LAK on r2SCAN geometries run on amorphous indium-zinc oxide (5:1 In:Zn), O atom (bonded to 3 In and 1 Zn; 3.71 Å from the defect) at interstitial H (charge -1; as H on metal; nearest metals In at 1.9 Å, In at 2.0 Å, In at 2.8 Å, Zn at 3.0 Å and In at 3.2 Å) (remark: such values missed their lab check; a learned potential made the glass; usually not the lowest form at this charge; includes a lasting rearrangement of the glass) finished: ¹⁷O quadrupolar coupling constant C_Q = 1.83 MHz
LAK on r2SCAN geometries run on In-Ga-Zn oxide (amorphous, 2:1:3 metal atomic ratio), O atom (bonded to 1 In, 1 Ga and 1 Zn; to 2 In, 1 Ga and 1 Zn without the defect; 2.65 Å from the defect) at interstitial H (charge -1; as H on metal; nearest metals Ga at 1.6 Å, In at 2.1 Å, In at 2.9 Å, Zn at 3.4 Å and Ga at 3.7 Å) (remark: such values missed their lab check; a learned potential made the glass; usually not the lowest form at this charge; includes a lasting rearrangement of the glass) finished: ¹⁷O quadrupolar coupling constant C_Q = 3.45 MHz
HSE06 on r2SCAN geometries run on amorphous indium-zinc oxide (2:1 In:Zn), O atom (bonded to 3 In and 1 Zn; 3.38 Å from the defect) at interstitial H (charge -1; as a hydroxyl; nearest metals Zn at 2.5 Å, Zn at 2.6 Å, Zn at 2.6 Å, In at 2.7 Å and In at 2.8 Å) (remark: such values missed their lab check; a learned potential made the glass; it may ionize in a larger cell; metals trap two of the electrons, and in HSE06 such forms are almost never as stable as charge +1; the sign means little, as η is near 1) finished: ¹⁷O quadrupolar coupling constant C_Q = 1.94 MHz
HSE06 on r2SCAN geometries run on amorphous Ga-Zn oxide (Ga:Zn = 1:1), O atom (bonded to 1 Ga and 2 Zn; 2.73 Å from the defect) at an O vacancy (charge 0; the missing O was bonded to 2 Ga and 1 Zn; nearest metals Ga at 1.4 Å, Zn at 1.8 Å, Ga at 2.0 Å, Zn at 3.1 Å and Zn at 3.2 Å) (remark: such values missed their lab check; a learned potential made the glass) finished: ¹⁷O quadrupolar coupling constant C_Q = 5.55 MHz
r2SCAN run on amorphous gallium-zinc oxide (5:1 Ga:Zn), O atom (bonded to 3 Ga; 3.94 Å from the defect) at an O vacancy with one H 2.9 Å away (charge -1; as H on metal; the missing O was bonded to 3 Ga; the metals nearest to the vacant site are Ga at 1.5 Å, Ga at 1.6 Å, Ga at 2.1 Å, Ga at 3.1 Å and Ga at 3.5 Å) (remark: such values missed their lab check; a learned potential made the glass; metals trap two of the electrons) finished: ¹⁷O quadrupolar coupling constant C_Q = 5.78 MHz, EFG asymmetry parameter η = 0.49
r2SCAN with semicore states run on In-Ga-Zn oxide (amorphous, 2:1:2 metal atomic ratio), O atom (bonded to 2 In and 2 Zn at 1.92 to 2.21 Å), defect-free, quenched sample 7 (remark: such values missed their lab check; a learned potential made the glass) finished: ¹⁷O quadrupolar coupling constant C_Q = -3.04 MHz
HSE06 on r2SCAN geometries run on amorphous In-Ga-Zn oxide (In:Ga:Zn = 5:1:6), O atom (bonded to 1 In and 3 Zn; 3.89 Å from the defect) at interstitial H (charge +1; as a hydroxyl; nearest metals Zn at 2.5 Å, Zn at 2.5 Å, Zn at 2.5 Å, Zn at 2.6 Å and Zn at 2.8 Å) (remark: such values missed their lab check; a learned potential made the glass; includes a lasting rearrangement of the glass) finished: ¹⁷O quadrupolar coupling constant C_Q = -2.56 MHz
LAK on r2SCAN geometries run on amorphous indium-gallium oxide (2:1 In:Ga), O atom (bonded to 2 In and 1 Ga at 1.84 to 2.15 Å), defect-free, quenched sample 6 (remark: such values missed their lab check; a learned potential made the glass) finished: ¹⁷O quadrupolar coupling constant C_Q = 4.67 MHz
r2SCAN run on amorphous gallium-zinc oxide (2:1 Ga:Zn), O atom (bonded to 1 Ga and 2 Zn; 3.05 Å from the defect) at an O vacancy (charge 0; the missing O was bonded to 2 Ga and 1 Zn; nearest metals Ga at 1.5 Å, Ga at 1.6 Å, Zn at 3.3 Å, Ga at 3.3 Å and Ga at 3.5 Å) (remark: such values missed their lab check; a learned potential made the glass) finished: ¹⁷O quadrupolar coupling constant C_Q = 3.94 MHz, EFG asymmetry parameter η = 0.75
r2SCAN run on a-Ga2O3, O atom (bonded to 3 Ga; 3.58 Å from the defect) at an O vacancy (charge +2; the missing O was bonded to 3 Ga; nearest metals Ga at 2.2 Å, Ga at 2.5 Å, Ga at 2.5 Å, Ga at 3.0 Å and Ga at 3.6 Å) (remark: such values missed their lab check; a learned potential made the glass) finished: ¹⁷O quadrupolar coupling constant C_Q = 4.46 MHz, EFG asymmetry parameter η = 0.68
r2SCAN run on amorphous gallium-zinc oxide (1:2 Ga:Zn), O atom (bonded to 3 Zn; 2.52 Å from the defect) at interstitial H (charge -1; as H on metal; nearest metals Ga at 1.6 Å, Zn at 1.7 Å, Zn at 2.8 Å, Ga at 3.1 Å and Zn at 3.4 Å) (remark: such values missed their lab check; a learned potential made the glass; usually not the lowest form at this charge; includes a lasting rearrangement of the glass) finished: ¹⁷O quadrupolar coupling constant C_Q = 5.32 MHz, EFG asymmetry parameter η = 0.81
LAK on r2SCAN geometries run on amorphous indium-gallium oxide (1:2 In:Ga), O atom (bonded to 1 In and 2 Ga; 3.28 Å from the defect) at interstitial H (charge +1; as a hydroxyl; nearest metals Ga at 2.3 Å, Ga at 2.5 Å, Ga at 2.6 Å, In at 2.8 Å and In at 2.9 Å) (remark: such values missed their lab check; a learned potential made the glass) finished: ¹⁷O quadrupolar coupling constant C_Q = 4.42 MHz